First-principles data

(001) HfV2 surface (space group No. 98), terminated by a half layer of V over Hf by r2SCAN → on-site magnetic moment μ of the outermost V atoms 1.97 μB
EuRh2P2 (space group I4/mmm), (101) surface, ending in half a plane of Eu over Rh by r2SCAN → on-site magnetic moment μ of the outermost Eu atoms 6.80 μB
MgRu2O6 (space group P42/mnm), (110) surface, ending in 2 O over O by r2SCAN → on-site magnetic moment μ of the outermost Ru atoms 1.09 μB
(100) Ni(O2)2F2 surface (space group No. 29), terminated by O over O and O by r2SCAN+rVV10 → on-site magnetic moment μ of the outermost O atoms 0.56 μB, on-site magnetic moment μ of the outermost Ni atoms 1.40 μB
(10-11) YFeCo3B surface (space group No. 191), terminated by a half layer of Y over Fe by r2SCAN → on-site magnetic moment μ of the outermost Fe atoms 3.03 μB, on-site magnetic moment μ of the outermost Co atoms 1.76 μB
(101) Ti5RhSb2 surface (space group No. 140), terminated by a half layer of TiRh over Ti by r2SCAN → on-site magnetic moment μ of the outermost Ti atoms 1.39 μB
(31-2) NiMn4O8 surface (space group No. 12), terminated by O over O and Mn by r2SCAN+U → on-site magnetic moment μ of the outermost Mn atoms 3.34 μB, on-site magnetic moment μ of the outermost Ni atoms 1.61 μB
(001) MnAl surface (space group No. 51), terminated by Al over 2 Mn by r2SCAN → on-site magnetic moment μ of the outermost Mn atoms 3.75 μB
(010) Y2CoCrO6 surface (space group No. 14), terminated by 2 O over Y by r2SCAN+U → on-site magnetic moment μ of the outermost Cr atoms 2.28 μB
(061) Mn3Al2B2 surface (space group No. 65), terminated by B over Mn by r2SCAN → on-site magnetic moment μ of the outermost Mn atoms 3.06 μB
(001) Na4Fe2O5 surface (space group No. 14), terminated by 2 Na over 2 O by r2SCAN+U → on-site magnetic moment μ of the outermost Fe atoms 3.63 μB
(001) Sc2V4O9 surface (space group No. 13), terminated by V over 3 O and Sc by r2SCAN+U → on-site magnetic moment μ of the outermost V atoms 1.27 μB
(0001) GdZnIn surface (space group No. 194), terminated by a half layer of Gd over ZnIn by r2SCAN → on-site magnetic moment μ of the outermost Gd atoms 7.37 μB
(010) LiLa4NiO8 surface (space group No. 65), terminated by 2 O over 2 La by r2SCAN+U → on-site magnetic moment μ of the outermost Ni atoms 0.86 μB
(100) Co5Ni2 surface (space group No. 12), terminated by a half layer of Co over Ni, Co and Co by r2SCAN → on-site magnetic moment μ of the outermost Co atoms 2.09 μB, on-site magnetic moment μ of the outermost Ni atoms 0.85 μB
(001) Co5Al6 surface (space group No. 71), terminated by Co over CoAl2 by r2SCAN → on-site magnetic moment μ of the outermost Co atoms 0.99 μB
(01-13) Fe3Co4Ge2 surface (space group No. 164), terminated by Fe3Co4Ge2 over Fe3Co4Ge2 by r2SCAN → on-site magnetic moment μ of the outermost Fe atoms 3.06 μB
Ag2NiO2 (space group C2/m), (11-2) surface, ending in AgO over Ni by r2SCAN → on-site magnetic moment μ of the outermost Ni atoms 0.90 μB
(10-11) shandite-type Co3Sn2S2 surface, terminated by a half layer of CoSn over S by r2SCAN → on-site magnetic moment μ of the outermost Co atoms 1.67 μB
(331) K2MnF6 surface (space group No. 225), terminated by a half layer of F over a half layer of KF, a half layer of Mn, a half layer of KF, 2 F, a half layer of F and KF by r2SCAN+U → on-site magnetic moment μ of the outermost Mn atoms 2.48 μB
(101) MnFeCo2 surface (space group No. 123), terminated by a half layer of Fe over Co by r2SCAN → on-site magnetic moment μ of the outermost Fe atoms 3.16 μB, on-site magnetic moment μ of the outermost Co atoms 1.99 μB, on-site magnetic moment μ of the outermost Mn atoms 3.71 μB
BaFe2Se3 (space group Pmc21), (010) surface, ending in Se over Se and 2 Fe by r2SCAN+rVV10 → on-site magnetic moment μ of the outermost Fe atoms 3.21 μB
Fe2InO4 (space group P2/c), (30-1) surface, ending in O (out of InO2) over Fe, O (out of InO2), Fe, O, InO (out of InO2), O, Fe, O, InO (out of InO2) and O by r2SCAN → on-site magnetic moment μ of the outermost Fe atoms 3.48 μB
(10-14) RbGdS2 surface (space group No. 166), terminated by S over RbGd by r2SCAN+rVV10 → on-site magnetic moment μ of the outermost Gd atoms 6.96 μB
(112) Rh2CoSb surface (space group No. 139), terminated by Rh2CoSb over Rh2CoSb by r2SCAN → on-site magnetic moment μ of the outermost Co atoms 2.15 μB
(100) Ba2Ti6O13 surface (space group No. 12), terminated by a half layer of O over Ba by r2SCAN+U → on-site magnetic moment μ of the outermost Ti atoms 0.01 μB
MnSiON (space group Pca21), (100) surface, ending in Mn over Si by r2SCAN → on-site magnetic moment μ of the outermost Mn atoms 3.53 μB
(01-12) GaCr(BO3)2 surface (space group No. 148), terminated by a half layer of B2O2 over 2 O by r2SCAN+U → on-site magnetic moment μ of the outermost Cr atoms 2.38 μB
AgCu2MnSe4 (space group I-42m), (001) surface, ending in half a plane of Cu over 2 Se by r2SCAN → on-site magnetic moment μ of the outermost Mn atoms 3.25 μB
C2/c clinoferrosilite (FeSiO3), (110) surface, terminated by O over Fe by r2SCAN+U → on-site magnetic moment μ of the outermost Fe atoms 3.30 μB
(01-1) C4H20MnN4O18V6 surface (space group No. 2), terminated by H (out of O2H2) over a half layer of H, COH (out of C2OH2), a half layer of H, 2 N, CH (out of C2OH2), a half layer of H, VO2, H, O2H (out of O2H2) and O by r2SCAN+U+rVV10 → on-site magnetic moment μ of the outermost Mn atoms 4.05 μB
(111) Rb2KFeF6 surface (space group No. 225), terminated by a half layer of K over Rb by r2SCAN+U → on-site magnetic moment μ of the outermost Fe atoms 4.06 μB